First-principles data

Ga₂ZnNiLa (I-4m2)
functional: OFR2
DOS within ~0.2 eV of E_F: 0.745 states/eV per atom